DFT results

At the r²SCAN+D4 level, Zr2PSe2 in P6_3mc, hexagonal shows a compression modulus of 44 GPa.
At the r²SCAN level, ordered ZnSiSb0.5As1.5 in C2, monoclinic shows a compression modulus of 71 GPa.